r2SCAN meta-GGA gives MgTe [Fm3̄m, #225] an E − E(R3m) of 74.93 meV atom⁻¹. LAK gives GeC [P42/mnm] (remark: doubtful: it includes the strain energy of another functional's geometry) an E − E(R3m) of 84.86 meV atom⁻¹.